Computed values

We ran SCAN on tetragonal Pb2SnTiO6 [P4mm] (remark: doubtful: it includes the strain energy of another functional's geometry) and found that its formation energy from the elements is -2.11 eV/atom.
We ran WC on YSc5N6 [P-3m1] (remark: doubtful: it includes the strain energy of another functional's geometry) and found that its formation energy from the elements is -2.01 eV/atom.
We ran DFT-PBEsol on monoclinic ordered Hf0.25Ti0.75O2 [Pm] and found that its formation energy from the elements is -3.19 eV/atom.
When hexagonal BaPtPb [P-6m2] is calculated with PET-MAD-S 1.6 (machine-learned potential), the formation energy from the elements is -0.73 eV/atom.
When monoclinic ZnSCl [P2_1/m] is calculated with DFT (LDA) (remark: doubtful: it includes the strain energy of another functional's geometry), the formation energy from the elements is -0.83 eV/atom.
We ran PET-MAD-S 1.6 (machine-learned potential) on monoclinic La5N4As [C2/m] and found that its formation energy from the elements is -1.58 eV/atom.
We ran DFT-PBEsol on orthorhombic ordered Ge0.3Si0.7 [Imm2] and found that its formation energy from the elements is 0.02 eV/atom.
When rhombohedral Pt6TeSe5 [R32] is calculated with MACE-MPA-0 (machine-learned potential), the formation energy from the elements is -0.11 eV/atom.
When monoclinic MgZn6O7 [Cm] is calculated with DFT-PBE, the formation energy from the elements is -1.61 eV/atom.
When tetragonal GeZrTi2O8 [I-4m2] is calculated with DFT-PBE, the formation energy from the elements is -2.49 eV/atom.
We ran DFT-PBE on tetragonal Ti2WMoAl12 [I4/mmm] (remark: doubtful: it includes the strain energy of another functional's geometry) and found that its formation energy from the elements is -0.31 eV/atom.
When Ag3Cu2In [P-6m2] is calculated with DFT (LDA) (remark: doubtful: it includes the strain energy of another functional's geometry), the formation energy from the elements is 0.19 eV/atom.
We ran DFT (LDA) on SnSi3C2Ge2 [P3m1] (remark: doubtful: it includes the strain energy of another functional's geometry) and found that its formation energy from the elements is 0.19 eV/atom.
We ran DFT-r2SCAN on monoclinic ordered TiSi0.75Ge0.25 [P2/m] (remark: doubtful: it includes the strain energy of another functional's geometry) and found that its formation energy from the elements is -0.50 eV/atom.
We ran DFT-PBEsol on rhombohedral MnGeSeTe [R3m] (remark: not the ground state) and found that its formation energy from the elements is -0.11 eV/atom.
We ran DFT-PBE on monoclinic Y2GeSiO7 [Cm] (remark: doubtful: it includes the strain energy of another functional's geometry) and found that its formation energy from the elements is -2.88 eV/atom.